Simulation summary

pristine m-HfO2(-111), ordered monolayer of the thiol C18H38S (R-SH → RS* + H*, R = octadecyl, H* on a surface anion) by rev-vdW-DF2 (remark: not checked against measurements; a small difference, which magnifies errors; at one density or more, protons moved, so the layer isn't quite the equation's product) -> differential reaction energy per molecule from 2.29 to 4.58 molecules/nm² (negative = favorable) -2.2 eV
bare (110)-oriented tungsten surface, ordered monolayer of the thiol C12H23F3S (R-SH → RS* + ½ H2, R = 12,12,12-trifluorododecyl) by rev-vdW-DF2 (remark: not checked against measurements; a small difference, which magnifies errors) -> differential reaction energy per molecule from 3.54 to 4.04 molecules/nm² (negative = favorable) -3.3 eV, differential reaction energy per molecule from 4.04 to 4.72 molecules/nm² (negative = favorable) -3.2 eV
OH-terminated amorphous SiO2 (4.1 OH nm⁻²), inhibitor layer of benzoic acid (bound by PhCOOH + OH* → C7H5O2* + H2O), surface cell area 1.45 nm² by ωB97M-V//r²SCAN+rVV10 (remark: r2SCAN+rVV10 missed its lab check on layers' densities and losses; one patch of a glass that a learned potential made; the slab has a lower form) -> coverage-dependent reaction energy per added molecule (0 to 0.7 molecules per nm²) -0.41 eV, coverage-dependent reaction energy per added molecule (0.7 to 1.4 molecules per nm²) -0.18 eV, coverage-dependent reaction energy per added molecule (1.4 to 2.1 molecules per nm²) -0.04 eV, coverage-dependent reaction energy per added molecule (2.1 to 2.8 molecules per nm²) -0.08 eV, coverage-dependent reaction energy per added molecule (2.8 to 3.4 molecules per nm²) -0.04 eV, coverage-dependent reaction energy per added molecule (3.4 to 4.1 molecules per nm²) 0.32 eV
bare Mo(110), inhibitor layer of phenol (bound by phenol → C6H5O* + ½ H2), 1.54 nm² cell by optB88-vdW//r²SCAN+rVV10 (remark: r2SCAN+rVV10 missed its lab check on layers' densities and losses; its electronic state is in doubt) -> coverage-dependent reaction energy per added molecule (2.6 to 3.3 molecules per nm²) -0.26 eV
OH-terminated amorphous Al2O3 (7.2 OH nm⁻²), inhibitor layer of methoxytrimethylsilane (bound by SiMe3(OMe) + H* → SiC3H9* + CH4O), surface cell area 1.11 nm² by optB88-vdW//r²SCAN+rVV10 (remark: r2SCAN+rVV10 missed its lab check on layers' densities and losses; one patch of a glass that a learned potential made; sensitive to the site; the slab has a lower form; this layer may not form) -> coverage-dependent reaction energy per added molecule (0 to 0.9 molecules per nm²) -0.57 eV, coverage-dependent reaction energy per added molecule (0.9 to 1.8 molecules per nm²) -0.66 eV, coverage-dependent reaction energy per added molecule (1.8 to 2.7 molecules per nm²) -0.52 eV, coverage-dependent reaction energy per added molecule (2.7 to 3.6 molecules per nm²) 0.14 eV
Cu (111), bare, inhibitor layer of tris(dimethylamino)(methyl)silane (bound by SiMe(NMe2)3 → SiC7H20N3* + ½ H2), surface cell area 1.48 nm² by rev-vdW-DF2//r²SCAN+rVV10 (remark: r2SCAN+rVV10 missed its lab check on layers' densities and losses; this layer may not form) -> coverage-dependent reaction energy per added molecule (0 to 0.7 molecules per nm²) 0.24 eV, coverage-dependent reaction energy per added molecule (0.7 to 1.3 molecules per nm²) -0.34 eV
bare TiN(100), inhibitor layer of N,N-dimethylaniline (bound by PhNMe2 → C8H10N* + ½ H2), 1.78 nm² cell by RPBE//r²SCAN+rVV10 (remark: r2SCAN+rVV10 missed its lab check on layers' densities and losses; its electronic state is in doubt) -> coverage-dependent reaction energy per added molecule (0 to 0.6 molecules per nm²) 1.06 eV, coverage-dependent reaction energy per added molecule (0.6 to 1.1 molecules per nm²) 1.07 eV, coverage-dependent reaction energy per added molecule (1.1 to 1.7 molecules per nm²) 1.10 eV, coverage-dependent reaction energy per added molecule (1.7 to 2.2 molecules per nm²) 1.21 eV, coverage-dependent reaction energy per added molecule (2.2 to 2.8 molecules per nm²) 4.45 eV
Ru (0001), bare, inhibitor layer of acetic acid (bound by AcOH → C2H3O2* + ½ H2), surface cell area 1.57 nm² by r²SCAN+rVV10 (remark: this method missed its lab check on layers' densities and losses) -> coverage-dependent reaction energy per added molecule (5.1 to 6.3 molecules per nm²) -1.68 eV, coverage-dependent reaction energy per added molecule (6.3 to 7 molecules per nm²) -1.66 eV, coverage-dependent reaction energy per added molecule (7 to 7.6 molecules per nm²) -1.41 eV, coverage-dependent reaction energy per added molecule (7.6 to 8.3 molecules per nm²) 0.40 eV